FrDy2AlO5 [R32] by r²SCAN+rVV10 (remark: 4f moments left out) → magnetic moment per atom 0.0 μB/atom
Zn4NiO5 [#160] by r²SCAN+U → magnetic moment per atom 0.0 μB/atom
Ca2LaTi2N5 [#139] by r2SCAN → magnetic moment per atom 0.0 μB/atom
Ag4MnO3S [P1] by r²SCAN+rVV10 → magnetic moment per atom 0.0 μB/atom
CaTiRhAgBi3 [#129] by r2SCAN → magnetic moment per atom 0.0 μB/atom
Mg2Ti(CN2)N2 [#166] by r²SCAN+rVV10 → magnetic moment per atom 0.0 μB/atom
C14H6N6Se [#2] by rev-vdW-DF2 → magnetic moment per atom 0.0 μB/atom
BaAuGaSe3 [#20] by r2SCAN → magnetic moment per atom 0.0 μB/atom
V3Se5 [#15] by r²SCAN+rVV10 → magnetic moment per atom 0.6 μB/atom
SrAg2SnO4 [#139] by r2SCAN → magnetic moment per atom 0.0 μB/atom
YRu(BO3)2 [#148] by r2SCAN (remark: the magnetic order is undecided) → magnetic moment per atom 0.1 μB/atom
CaZr5C3 [#147] by r2SCAN (remark: the magnetic order is undecided) → magnetic moment per atom 0.0 μB/atom
Nb3O7 [I4/mmm] by r2SCAN (remark: the magnetic order is undecided) → magnetic moment per atom 0.0 μB/atom
BaYGe2 [#12] by r2SCAN → magnetic moment per atom 0.0 μB/atom
Ga2TaO3 [P4/nmm] by r2SCAN → magnetic moment per atom 0.0 μB/atom
SrScO [#129] by r2SCAN → magnetic moment per atom 0.0 μB/atom